Simulation summary

compound & space group & system & theory & result \\
\hline
Si & Fd$\bar{3}$m & glide on (111) with slip vector 1/6[11$\bar{2}$], glide set, 3% compressive strain normal to the slip plane, including the work done against the constant normal stress & r²SCAN & Burgers vector magnitude of the slip 2.223 Å \\
two-atom system of uncharged Sn and Ir in free space & - & lowest-energy state found, separate α and β spatial orbitals & scalar-relativistic r2SCAN & ⟨S^2⟩ at 1.5 Å separation 0.76; ⟨S^2⟩ at 1.6 Å separation 0.76; ⟨S^2⟩ at 1.8 Å separation 0.76; ⟨S^2⟩ at 2 Å separation 0.77; ⟨S^2⟩ at 2.2 Å separation 0.80 \\